{"formula": "(0 1 0)-oriented Ca2ZnBi2 surface", "sg": "Cmc2_1", "xc": "RPBE", "remark": "relaxed again to a volume 9% larger than its try's", "H adsorption energy (RPBE) [eV]": 0.01}
{"formula": "(1 3 0)-oriented Ti4ZnN2 surface", "sg": "Cmcm", "xc": "the study of adsorption in HSE06+D4 (starting from r2SCAN's structures)", "chlorine adsorption energy E_ads at the HSE06-D4 level [eV]": -2.82}
{"formula": "CsMgTl11", "sg": "C2/m", "xc": "r2SCAN+rVV10", "density ρ [g cm⁻³]": 10.11, "formation energy with respect to competing phases [meV/atom]": 20, "cohesive energy (E_coh) [eV atom⁻¹]": 2.23, "N(E_F) [per eV per atom]": 0.41}
{"formula": "CuRuO4", "sg": "Cmmm", "xc": "r2SCAN+rVV10", "highest magnetic moment on any atom [μ_B]": 0.65, "magnetic polarization J [T]": 0.00, "absolute spin polarisation at the Fermi level [%]": 0.00, "E(lowest non-FM order) − E(FM) [meV per magnetic atom]": -34}
{"formula": "güggenite (Cu2MgO3)", "xc": "r2SCAN+rVV10", "density ρ [g cm⁻³]": 5.63, "formation energy with respect to competing phases [meV/atom]": 32, "cohesive energy (E_coh) [eV atom⁻¹]": 4.62}
{"formula": "Ir3Ge", "sg": "I4/mcm", "case": "(001) surface", "xc": "r2SCAN meta-GGA", "surface energy per unit area [J/m2]": 2.39}
{"formula": "Al15C8BiS8", "sg": "C2", "xc": "r2SCANh", "calculated SOC-corrected band gap [eV]": 0.71, "density ρ [g cm⁻³]": 3.20, "formation energy with respect to competing phases [meV/atom]": 137}
{"formula": "marinite Li2Fe(SO4)2", "xc": "r2SCAN+U", "formation energy per atom [eV atom⁻¹]": -1.90}